Simulation summary

Compound & Space group & System & Theory & Remark & Result \\
\hline
AsGaIn3P3 & P3m1, #156 & neutral As vacancy (V_As), 32-atom cell & r2SCAN & - & average nearest-neighbor outward relaxation at the defect site -0.110 Å; largest displacement of a host atom 0.554 Å \\
Cd4MgSe5 & I-4, #82 & (100)-oriented surface, 4.8 Å film & HISS & - & ionization potential (IP) 6.77 eV \\
Ba2Cd6N6Sr & P-31m, #162 & - & N12 & - & mixing energy relative to SrCd2N2 and BaCd2N2 in the P-3m1 structure 7.731 meV per atom \\
LaMgPd4Sc2 & R-3m, #166 & - & HISS & - & mean density of states in a window of roughly ±0.4 eV centred on EF 0.530 states/eV per atom \\
HgP2Sr2 & Cmc2_1, #36 & substitutional Na impurity at the Sr site (Na_Sr) (5-fold site), 25% Na & r2SCAN & doubtful: the result may have an error that comes from the set-up or the analysis & avg. dopant–NN distance (5 neighbors) 3.125 Å \\
MnRh2Al & Fm-3m & (110) surface, 6.3 Å film & MVS & - & magnetic moment 1.16 μB per atom \\
Mo4Ta2TiW2 & C2/m, #12 & - & PBEsol & - & bulk modulus B 251 GPa \\
Cr2HfN5Zr2 & C2/m, #12 & (001)-oriented surface, 9.8 Å film & PET-OMat-S (machine-learned potential) & - & surface energy per unit area 1.19 J m⁻² \\
AgBS2 & P2_1, #4 & (100)-oriented surface, 13.0 Å film & PBEsol & - & CBM depth below vacuum 4.29 eV \\
LaNi4Sc & F-43m, #216 & substitutional Ta impurity at the Sc site (Ta_Sc), 1 in 4 & vdW-DF2 & doubtful: it includes the strain energy of another functional's geometry & ΔE_sub 2.28 eV \\
Li2RhGa & F-43m & neutral Li vacancy (next to 4 Ga and 4 Li), 32-atom cell, from the pure elements & vdW-DF & doubtful: it includes the strain energy of another functional's geometry & E_f 0.72 eV \\
TiMo3S2Se6 & Cm & P substituting for S (next to 1 Mo and 2 Ti), 1 in 4 & r²SCAN+D3(BJ) & - & mean density of states in a window of roughly ±0.4 eV centred on EF 0.329 states/eV per atom \\